{"compound": "Bi2Ni", "space_group": "C2/m, no. 12", "system": "uniaxial strain ε = +0.8% along [001]", "method": "PET-OMat-S (machine-learned potential)", "remark": "without LO-TO splitting", "maximum zone-center phonon frequency (no LO-TO splitting) [cm-1]": 201}